Simulation summary

r2SCAN+rVV10 run on Cl3Lu2O3Sc in C2/m finished: self-trapped hole (STH) binding energy = 0.39 eV, self-trapped hole (STH) level above Ev = 1.52 eV
r²SCAN run on BiF6Y in Pmn2_1 finished: self-trapped hole (STH) binding energy = 1.05 eV, self-trapped hole (STH) level above Ev = 2.44 eV